{"formula": "α-SiO2 (quartz) (10-10) with 7.6 vicinal Si–OH per nm²", "case": "etch step (*O)SiF3 + HF(g) → *OH + SiF4(g) (HF breaking the last Si-O back bond, with a neighbouring group of the surface as the proton's relay; once the site has reacted with 2 HF), A_cell = 1.31 nm²", "xc": "HSE06-D3(BJ)//r2SCAN+rVV10 with a ωB97M-V cluster correction", "remark": "r2SCAN+rVV10 missed its lab check on barriers; a higher saddle may lie on the way; other bonds change too; the saddle covers only a later part of the step; the saddle covers only part of the step", "reverse barrier (from the adsorbed products) [eV]": 0.55}
{"formula": "a-HfO2 functionalized with OH at 6.7 groups/nm²", "case": "O atom (in C9H21O3Ti; bonded to C and Ti; accepting an H bond from O; one of 2 alike) of the adsorbed product of the step O-H* + Ti(OiPr)4 → O-Ti(OiPr)3* + iPrOH, areal coverage of 0.84 per square nanometer", "xc": "r2SCAN ΔSCF on r2SCAN+rVV10 geometries", "remark": "not checked against measurements; one small patch, and a learned potential made the glass; the product may have lower forms", "core-level O 1s binding-energy shift (relative to O bonded to C and Ti in gaseous Ti(OiPr)4) [eV]": -1.00, "initial-state part of the O 1s shift (relative to O bonded to C and Ti in gaseous Ti(OiPr)4) [eV]": -0.10, "final-state (screening) part of the O 1s shift (relative to O bonded to C and Ti in gaseous Ti(OiPr)4) [eV]": -0.90}
{"formula": "amorphous Si3N4 terminated with 4.3 F and 4.3 NH per nm²", "case": "C atom (bonded to H and 2 C; one of 3 alike) of intact adsorbed pyridine, areal coverage of 0.86 per square nanometer", "xc": "r2SCAN on r2SCAN+rVV10 geometries", "remark": "one small patch, and a learned potential made the glass; the surface is metastable, as it has a lower form; less sure, as electrons probably drifted into a level that the hole pulls down", "Bader charge of C (with the core hole, counting its charge) [e]": -1.22, "adsorbate's gain of Bader electrons with the core hole (which overstates the charge transfer)": 0.24}
{"formula": "beta-Ga2O3", "sg": "C2/m, #12", "case": "fluorine substituting for oxygen next to titanium substituting for gallium, charge +1, spin 1/2, on the O site with 3 Ga at a mean 1.91 Å and the Ga site with 6 O at a mean 2.00 Å, about C1 symmetry, nucleus: Ga with 4 O at 1.83 to 1.86 Å, 3.34 Å from the atom with the most spin", "xc": "PBEsol on HSE06 geometries", "net spin on the atom (in its Voronoi cell) [electrons]": 0.002}
{"formula": "A-type La2O3", "case": "yttrium substituting for lanthanum next to zirconium substituting for lanthanum, charge +1, on the O site with 4 La at 2.37 to 2.45 Å, atom: Zr with 6 O at 2.11 to 2.21 Å, part of the defect", "xc": "DFT-r2SCAN", "Bader charge of Zr (ground state) [e]": 2.60}
{"formula": "Sr-substituted wurtzite Zn0.67Mg0.33O (4.17% cation-site substitution)", "case": "unstressed, one Zn30Mg16Sr2O48 SQS, uniform polarity inversion across the flat-layer hexagonal state", "xc": "r2SCAN+rVV10", "remark": "this method missed its lab check; real films switch at far lower fields", "intrinsic coercive field from the path's steepest slope (forward) [MV/cm]": 11.6, "intrinsic coercive field from the path's steepest slope (backward) [MV/cm]": 12.4}
{"formula": "bare Ru(0001) slab", "case": "C atom (bonded to H and 2 C, and to Ru of the surface; C-C 1.44 to 1.48 Å, C-surface Ru 2.17 Å; one of 2 alike) of intact adsorbed Mo(C6H6)2, areal coverage of 0.99 per square nanometer", "xc": "r2SCAN ΔSCF on r2SCAN+rVV10 geometries", "remark": "not checked against measurements; partly dissociated, with a bond stretched by over 18%; at best metastable, as a reacted form is lower", "core-level C 1s binding-energy shift (relative to C bonded to H, 2 C and Mo in gaseous Mo(C6H6)2, after adding the adsorbate-free surface's work function) [eV]": -1.08, "initial-state part of the C 1s shift (relative to C bonded to H, 2 C and Mo in gaseous Mo(C6H6)2, after adding the adsorbate-free surface's work function) [eV]": 1.30, "final-state (screening) part of the C 1s shift (relative to C bonded to H, 2 C and Mo in gaseous Mo(C6H6)2, after adding the adsorbate-free surface's work function) [eV]": -2.38}
{"formula": "atomic Pt adsorbed on Si-terminated PtSi(011) (axes b < a < c) precovered with 5.1 Cl per nm²", "case": "1.58 nm² cell", "xc": "optB88-vdW//rev-vdW-DF2", "remark": "the same calculation in rev-vdW-DF2 missed its lab check on clean surfaces; the surface itself rearranges", "formation energy (against Pt(s)) [eV]": 0.92, "change in adsorption energy from the clean surface (positive if weaker) [eV]": 0.42}
{"formula": "shorted capacitor of wurtzite Al0.67Sc0.33N (0001) on Pt(111) and under Ti(0001)", "case": "8 cation planes thick, ordered alloy with zigzag chains of the rarer cation, fcc Pt and hcp Ti strained to fit the film, single domain, at the top electrode", "xc": "PBEsol on r2SCAN+rVV10 geometries", "remark": "the same calculation in r2SCAN+rVV10 missed its lab check; an electrode reconstructed; an interface reacted; includes any change in the interface's bonding", "change in the electron barrier on polarization switching (pointing away from the electrode minus toward it) [eV]": 0.27}